Computed values

With r2SCAN ΔSCF on r2SCAN+rVV10 geometries, we obtain for a surface Hf atom (bonded to 6 O, and to Br of the adsorbate; 3.1 Å below the adsorbate-free surface's top heavy atom) beside intact adsorbed HfBr4 on amorphous HfO2 with 6.7 OH per nm² (coverage 0.84 per nm²) (remark: its lab check passed, but had no case like this; one small patch, and a learned potential made the glass; less sure for a transition metal in a compound) a Hf 4f7/2 chemical shift referenced to the substrate's own Hf 4f7/2 line of 0.49 eV, a ΔBE_initial(Hf 4f7/2) vs. substrate peak of 0.50 eV and a final-state term of ΔE<sub>B</sub>(Hf 4f7/2) relative to the substrate peak of -0.01 eV.